Computed values

Compound, Symmetry, Case, Method, Remark, Result
La3As4, "C2/m, no. 12", -, r2SCAN+rVV10, -, ΔE_f -1.5 eV/atom
GaCuPt2Fe4, "I4/mmm, no. 139", -, DFT-r2SCAN, -, mass per unit volume 11.81 g/cm³; decomposition energy ΔE_d (compound minus competing phases) 46 meV/atom; atomization energy per atom 4.84 eV/atom; DOS at the Fermi level 0.45 per eV per atom
Sm2Mn2AlGe2Si, Amm2, -, DFT-r2SCAN, -, mean atomic volume 20 Å^3/atom
Sn3Rh3Fe2Ti2Zr, "P3m1, no. 156", -, DFT-r2SCAN, -, B_0 149 GPa
Au2(O2)F6, Ibam, -, r2SCAN+rVV10, -, maximum local moment m_max 0.56 μB; net magnetization 0.00 T; energy advantage of parallel spin alignment over the best alternative arrangement -23 meV per magnetic atom
FeKO2, "R3, no. 146", (2-1-13) surface plane, DFT-r2SCAN, perhaps lowered by a distortion, surface formation energy 0.7 J/m²
ordered Ta0.5Nb0.5Sb, "P21/m, no. 11", -, r2SCAN+rVV10, -, net magnetization 0.0 μB/atom
ordered K0.75Li0.25Ge, "Pnma, no. 62", -, DFT-r2SCAN, -, mass per unit volume 2.93 g/cm³; decomposition energy ΔE_d (compound minus competing phases) -3 meV/atom; atomization energy per atom 2.78 eV/atom
MnCrO3, P-1, -, r2SCAN+U, -, ΔE_f -2.2 eV/atom
V2PdS4, "C2/m, no. 12", "double counting: fixed, bands: pbesol, kelvin: 600", PBEsol+DMFT at 600 K with a fixed double counting, -, relative DMFT spectral weight of the magnetic ions at the poorer gap edge (taken as 0 for no gap or a gap set by a wide band) 0.00 %
Be27Fe6B4, "R-3m, no. 166", -, DFT-r2SCAN, -, mean atomic volume 8 Å^3/atom
Li5B7H26, "Cmmm, no. 65", -, DFT-r2SCAN, -, mass per unit volume 0.66 g/cm³; decomposition energy ΔE_d (compound minus competing phases) 32 meV/atom; atomization energy per atom 3.23 eV/atom
MnGeS3, "C2221, no. 20", -, r2SCAN+rVV10, -, mass per unit volume 3.30 g/cm³; decomposition energy ΔE_d (compound minus competing phases) 21 meV/atom; atomization energy per atom 4.02 eV/atom
HfWO4, P21/c, -, the RPA on the volume (on r2SCAN's orbitals), -, RPA equilibrium volume 11.78 Å^3/atom
SiB2O5, "P212121, no. 19", -, DFT-r2SCAN, -, mean atomic volume 10 Å^3/atom
YSr2F7, "P1, no. 1", -, DFT-r2SCAN, -, net magnetization 0.0 μB/atom
Ga3CuO5, "P-3m1, no. 164", -, DFT-r2SCAN, -, mass per unit volume 6.13 g/cm³; decomposition energy ΔE_d (compound minus competing phases) 37 meV/atom; atomization energy per atom 4.75 eV/atom
YSm2LiTe5, "Cmc21, no. 36", -, DFT-r2SCAN, -, ΔE_f -1.5 eV/atom
Ni5B3, "P4/ncc, no. 130", -, DFT-r2SCAN, -, mean atomic volume 8 Å^3/atom
Mn2SrSiAs, "I4mm, no. 107", (105) surface plane, DFT-r2SCAN, -, surface formation energy 0.9 J/m²
Pt2MoTi, "Pmma, no. 51", -, DFT-r2SCAN, -, mass per unit volume 14.53 g/cm³; decomposition energy ΔE_d (compound minus competing phases) 51 meV/atom; atomization energy per atom 6.11 eV/atom; DOS at the Fermi level 0.53 per eV per atom
AlPtMn2, "P4/mmm, no. 123", -, DFT-r2SCAN, -, maximum local moment m_max 3.75 μB; net magnetization 0.00 T; abs(P(E_F)) 0.00 %; energy advantage of parallel spin alignment over the best alternative arrangement -71 meV per magnetic atom
GaFeMg, "Cmcm, no. 63", -, DFT-r2SCAN, -, mass per unit volume 5.36 g/cm³; decomposition energy ΔE_d (compound minus competing phases) 38 meV/atom; atomization energy per atom 3.18 eV/atom; DOS at the Fermi level 0.39 per eV per atom
MoCuN2, "P63/mmc, no. 194", "double counting: fixed, bands: r2scan, kelvin: 600", "r2SCAN+DMFT at 600 K with a fixed double counting, paramagnetic", -, band gap of the paramagnetic state from DMFT 0.0 eV; m*/m_band (DMFT) 1.09; DMFT-calculated electronic heat capacity coefficient per f.u. 8.2 mJ/(mol K²); maximum persistent local magnetic moment along one axis in the paramagnetic state (DMFT) 0.07 μB; maximum DMFT instantaneous local moment √⟨m_z²⟩ 1.67 μB